Computed values

CuPt-ordered Ga2AsP by the RPA on a reaction (on r2SCAN's orbitals) => RPA energy release (−ΔE) for the O2 uptake reaction 6.44 eV per molecule
Cd2GeSiP4 (space group I-4, #82) by DFT-r2SCAN => calculated bandgap energy 1.6 eV
Ca5Si3F (space group I4/mcm, #140) by DFT-r2SCAN => shear modulus μ 36 GPa, modulus of elasticity 87 GPa
Sr2Bi2Se5 (space group P-3m1, #164) by GW (G0W0@HSE06) => calculated bandgap energy 1.5 eV
Ca3BN3 (space group P4/mmm, #123) by DFT-r2SCAN => crystal density 2.82 g cm⁻³, E_compound − E_competing phases -52 meV/atom, crystal binding energy relative to isolated atoms 5.10 eV atom⁻¹
Y3CuO (space group Cmcm, #63), NM calculation by DFT-r2SCAN => B0 82 GPa
InAlO3 (space group P63/mmc, #194) by DFT-HSE06 => calculated bandgap energy 4.1 eV
MgV5O10 (space group P1, #1) by G0W0@HSE06 => minimum spin-conserving direct band gap (HSE06+G0W0) 2.09 eV, energy separation between spin-up and spin-down conduction band minima from one-shot GW on HSE06 0.30 eV, bandgap from single-shot GW on top of HSE06 1.93 eV, energy separation between spin-up and spin-down valence band maxima from one-shot GW on HSE06 2.71 eV